DFT results

1. YCaSe2 [P4/mmm, #123]: r²SCAN enthalpy of formation -2.2 eV/atom